Calculated properties

When rhombohedral SnSbSe3 (space group #160) (wavelength: 633, thickness: 10) is calculated with r²SCAN+rVV10, the CIELAB b* is 0.0, the chroma C* is 1, the solar absorptivity of a planar surface is 53 %, the light transmittance τ_v of a layer of thickness 10 nm under daylight illumination is 19 %, the photon-energy span of the hyperbolic band is 0.00 eV and the ΔR between polarizations at 633 nm is 5 points.